First-principles data

Q: What does r²SCAN give for fluorine at the oxygen position next to tin at the zinc position in ZnO (ground-state structure at each charge state q) (remark: the pair may not be bound; its two charges lie on unlike sites or axes; not checked against measurements)?
A: The E(+3/+1) - E_VBM is 0.51 eV, the rate of change with pressure of ET − EV for the (+3/+1) level is -37 meV/GPa and the d(EC − ET)/dp, +3/+1 level is 47 meV/GPa.

Q: What does r²SCAN give for vacancy-assisted yttrium migration in TaC in Fm-3m (substitutional on the Ta site, paired with V_Ta) (remark: not checked against measurements; activation energies built on it missed their lab check)?
A: The migration barrier in all three dimensions is 5.32 eV and the highest saddle-point energy for solute jumps, relative to the most stable solute–vacancy pair is 4.76 eV.